Computed values

Compound	Space group	Case	Functional	Remark	Mean Fermi velocity [10⁵ m/s]
Ca2PdRh	Fm-3m	on the lattice of Ca2PdAu	DFT (LDA)	doubtful	6.738
Mg2ScCu	No. 99	-	SCAN+rVV10	doubtful	6.065
MgMoRh2	No. 123	-	DFT-PBEsol	doubtful	4.916
MgGa3	No. 221	-	DFT-PBEsol	doubtful	12.21